DFT (r2SCAN) predicts that Sc solute at the Σ9 (221)[1-10] STGB in bcc Mo (1.12 at/nm² of solute) (remark: this method missed its lab check) has a solute segregation energy from its most stable site in bulk Mo to the most favourable segregation site (negative for exothermic segregation) of -1.34 eV.